crystal & system & functional & remark & result \\
\hline
amorphous Al2O3 film surface with an areal OH density of 7.2/nm² & reaction AlMe3 → AlMe2* + Me* (AlMe3 = trimethylaluminium) at a full inhibitor layer of acetic acid (bound by AcOH + OH* → C2H3O2* + H2O; 5.4 per nm²), less one molecule per cell,, 1.11 nm² periodic slab, gas held at 10 Pa & transition-state theory on r2SCAN+rVV10 & not checked against measurements; from a constrained structure, not a true saddle; one patch of a glass that a learned potential made; the reference layer relaxed to a lower form; the slab has a lower form; with estimated vibrations & log10 of the prefactor of the reaction from the adsorbed state in s⁻¹ (250 °C) 12.6; log10 of the rate constant of the reaction from the adsorbed state in s⁻¹ (250 °C) -12.0 \\
pristine (100) surface of TiN & reaction Ru(chd)(CO)3 → RuC9H8O3* (in which its C bonds to the surface's N; Ru(chd)(CO)3 = tricarbonyl(1,3-cyclohexadiene)ruthenium), 1.16 nm² periodic slab, gas held at 10 Pa & transition-state theory on r2SCAN+rVV10 & this method missed its lab check on sticking probabilities; a structure isn't fully relaxed; with estimated vibrations & log10 of the prefactor of the reaction from the adsorbed state in s⁻¹ (250 °C) 13.3; log10 of the rate constant of the reaction from the adsorbed state in s⁻¹ (250 °C) 4.2 \\
clean Mo(110) & reaction Hf(NMe2)4 → Hf(NMe2)3* + NMe2* (Hf(NMe2)4 = tetrakis(dimethylamido)hafnium) at a full inhibitor layer of butylphosphonic acid (bound by BuPO3H2 → PC4H10O3* + ½ H2; 5.9 per nm²), less one molecule per cell,, 1.54 nm² periodic slab, gas held at 10 Pa & transition-state theory on r2SCAN+rVV10 & not checked against measurements; a structure isn't fully relaxed; a surface atom is drawn up, over an unknown barrier; from a constrained structure, not a true saddle; the inhibitors move aside, over an unknown barrier; the reference layer relaxed to a lower form; with estimated vibrations & log10 of the prefactor of the reaction from the adsorbed state in s⁻¹ (250 °C) 9.0; log10 of the rate constant of the reaction from the adsorbed state in s⁻¹ (250 °C) -79.3 \\
clean W(110) & reaction HfCp(NMe2)3 → Hf(C5H5)(NMe2)2* + NMe2* (HfCp(NMe2)3 = (cyclopentadienyl)tris(dimethylamido)hafnium) at a full inhibitor layer of acetic acid (bound by AcOH → C2H3O2* + ½ H2; 7.4 per nm²), 1.48 nm² periodic slab, gas held at 10 Pa & transition-state theory on r2SCAN+rVV10 & not checked against measurements; from a constrained structure, not a true saddle; the inhibitors move aside, over an unknown barrier; with estimated vibrations & log10 of the prefactor of the reaction from the adsorbed state in s⁻¹ (250 °C) 8.2; log10 of the rate constant of the reaction from the adsorbed state in s⁻¹ (250 °C) -64.4 \\
hydroxylated monoclinic ZrO2(-111) facet bearing 4.5 bridging OH groups per square nanometer & reaction Zr(NMe2)4 → Zr(NMe2)3* + NMe2* (Zr(NMe2)4 = tetrakis(dimethylamido)zirconium) at a full inhibitor layer of acetic acid (bound by AcOH + OH* → C2H3O2* + H2O; 4.5 per nm²), less one molecule per cell,, 1.33 nm² periodic slab, gas held at 10 Pa & transition-state theory on r2SCAN+rVV10 & not checked against measurements; from a constrained structure, not a true saddle; with estimated vibrations & log10 of the prefactor of the reaction from the adsorbed state in s⁻¹ (250 °C) 10.1; log10 of the rate constant of the reaction from the adsorbed state in s⁻¹ (250 °C) 0.6 \\
amorphous Ta2O5 with 4.7 OH per nm² & reaction O-H* + Ru(EtCp)2 → O-Ru(EtCp)* + EtCpH (Ru(EtCp)2 = bis(ethylcyclopentadienyl)ruthenium) at a full inhibitor layer of butylphosphonic acid (bound by BuPO3H2 + OH* → PC4H10O3* + H2O; 4.7 per nm²), less one molecule per cell,, 1.27 nm² cell, gas at 10 Pa & transition-state theory on r2SCAN+rVV10 & not checked against measurements; from a constrained structure, not a true saddle; one patch of a glass that a learned potential made; the reference layer relaxed to a lower form; the slab has a lower form; with estimated vibrations & log10 of the prefactor of the reaction from the adsorbed state in s⁻¹ (250 °C) 12.0; log10 of the rate constant of the reaction from the adsorbed state in s⁻¹ (250 °C) -16.1 \\
clean Cu(111) & reaction HfCp(NMe2)3 → Hf(C5H5)(NMe2)2* + NMe2* (HfCp(NMe2)3 = (cyclopentadienyl)tris(dimethylamido)hafnium) at a full inhibitor layer of butylphosphonic acid (bound by BuPO3H2 → PC4H10O3* + ½ H2; 5.4 per nm²), 1.48 nm² periodic slab, gas held at 10 Pa & transition-state theory on r2SCAN+rVV10 & not checked against measurements; a surface atom is drawn up, over an unknown barrier; from a constrained structure, not a true saddle; its electronic state is in doubt; the inhibitors move aside, over an unknown barrier; with estimated vibrations & log10 of the prefactor of the reaction from the adsorbed state in s⁻¹ (250 °C) 9.8; log10 of the rate constant of the reaction from the adsorbed state in s⁻¹ (250 °C) -27.0 \\
clean Pt(111) & reaction [C4H9S]* + Ru(tmm)(CO)3 → [C4H9S]Ru(tmm)(CO)2* + CO (Ru(tmm)(CO)3 = tricarbonyl(trimethylenemethane)ruthenium) at a full inhibitor layer of butanethiol (bound by BuSH → C4H9S* + ½ H2; 5.4 per nm²), 1.67 nm² periodic slab, gas held at 10 Pa & transition-state theory on r2SCAN+rVV10 & not checked against measurements; from a constrained structure, not a true saddle; with estimated vibrations & log10 of the prefactor of the reaction from the adsorbed state in s⁻¹ (250 °C) 11.8; log10 of the rate constant of the reaction from the adsorbed state in s⁻¹ (250 °C) -35.6 \\
bare Ru(0001) & reaction Hf(OtBu)4 → Hf(OtBu)3* + OtBu* (Hf(OtBu)4 = tetrakis(tert-butoxo)hafnium) at a full inhibitor layer of bis(dimethylamino)dimethylsilane (bound by SiMe2(NMe2)2 → SiC6H17N2* + ½ H2; 1.9 per nm²), 1.57 nm² cell, gas at 10 Pa & transition-state theory on r2SCAN+rVV10 & not checked against measurements; from a constrained structure, not a true saddle; the inhibitors move aside, over an unknown barrier; with estimated vibrations & log10 of the prefactor of the reaction from the adsorbed state in s⁻¹ (250 °C) 11.8; log10 of the rate constant of the reaction from the adsorbed state in s⁻¹ (250 °C) -27.2 \\
amorphous Si3N4 with 4.3 NH2 and 4.3 NH per nm² & reaction Ru(dmbd)(CO)3 → RuC9H10O3(NH2)* (in which the surface's Si-N bond parts, with what it took from the surface in brackets; Ru(dmbd)(CO)3 = tricarbonyl(2,3-dimethylbutadiene)ruthenium) at a full inhibitor layer of butanal (bound by butanal → C4H8O*; 0.9 per nm²), 1.16 nm² cell, gas at 10 Pa & transition-state theory on r2SCAN+rVV10 & not checked against measurements; its edge-sharing tetrahedra may be unusually reactive; one patch of a glass that a learned potential made; the slab has a lower form; with estimated vibrations & log10 of the prefactor of the reaction from the adsorbed state in s⁻¹ (250 °C) 11.3; log10 of the rate constant of the reaction from the adsorbed state in s⁻¹ (250 °C) -1.8 \\
amorphous SiO2 film surface with an areal OH density of 4.1/nm² & reaction O-H* + WF6 → O-WF5* + HF at a full inhibitor layer of acetic acid (bound by AcOH + OH* → C2H3O2* + H2O; 3.4 per nm²), 1.45 nm² periodic slab, gas held at 10 Pa & transition-state theory on r2SCAN+rVV10 & not checked against measurements; one patch of a glass that a learned potential made; the slab has a lower form; with estimated vibrations & log10 of the prefactor of the reaction from the adsorbed state in s⁻¹ (400 °C) 10.6; log10 of the rate constant of the reaction from the adsorbed state in s⁻¹ (400 °C) -2.7 \\
Si(100)-(2×1), with one Cl on each dimer atom & reaction SiH4 → SiH3* + H* (opening one of the surface's Si-Si bonds), 1.18 nm² cell, gas at 10 Pa & transition-state theory on r2SCAN+rVV10 & this method missed its lab check on sticking probabilities; with estimated vibrations & log10 of the prefactor of the reaction from the adsorbed state in s⁻¹ (250 °C) 10.5; log10 of the rate constant of the reaction from the adsorbed state in s⁻¹ (250 °C) -11.7 \\